Simulation summary

amorphous InGaZnO₄ generated with a cooling rate of 270 K/ps, O atom (bonded to 4 In; to 4 In and 1 Zn without the defect; 3.49 Å from the defect) at interstitial H (charge -1; as H on metal; nearest metals Zn at 1.6 Å, Zn at 1.8 Å, In at 2.7 Å, Zn at 3.2 Å and Zn at 3.6 Å) by LAK on r2SCAN geometries (remark: such values missed their lab check; a learned potential made the glass; the structure isn't a minimum in HSE06; usually not the lowest form at this charge) => ¹⁷O quadrupole coupling C_Q (eQV_zz/h) 5.50 MHz